Simulation summary

Calculations on a surface Hf atom (bonded to 6 O, and to Cl of the adsorbate; 1.3 Å below the adsorbate-free surface's top heavy atom) beside reacted SiH3Cl (split into SiH3 (on O) and Cl (on Hf)) on a-HfO2 (6.7 OH/nm²) (coverage 0.84 × 10¹⁴ cm⁻²) with r2SCAN on r2SCAN+rVV10 geometries (remark: one small patch, and a learned potential made the glass; other products may be lower) yield a ground-state Bader charge of Hf of 2.66 e and an atoms-in-molecules (AIM) charge on Hf with the core vacancy present and its charge counted of 2.78 e.